| Formula | Theory | Remark | Result |
|---|---|---|---|
| I-42d CuInSe2(110) on P-4m2 InGaAs2(100) [zincblende (110)] | r²SCAN+rVV10 with HSE06 band edges | - | valence band discontinuity ΔE_v (positive if higher in CuInSe2) -0.309 eV; conduction band discontinuity ΔE_c (positive if higher in CuInSe2) -0.126 eV |
| LiF(100) [Fm-3m]/RuS2(100) [Pa-3] interface | r²SCAN+rVV10 | - | work of separation (WoS) 0.319 J/m^2; d_min (film–substrate) 2.77 Å; interface dipole barrier -0.152 eV |
| Zr5Si3(0001) [P63/mcm]/Pr2O3(0001) [P-3m1] interface | r²SCAN+rVV10 | this method failed a lab check: work of separation | work of separation (WoS) 1.84 J/m^2 |
| MgO(100) [Fm-3m] grown on AgCoO2(0001) [P63/mmc], coincidence cell 2 | r²SCAN+rVV10 with HSE06 band edges | - | valence band discontinuity ΔE_v (positive if higher in MgO) -2.48 eV; conduction band discontinuity ΔE_c (positive if higher in MgO) 1.42 eV |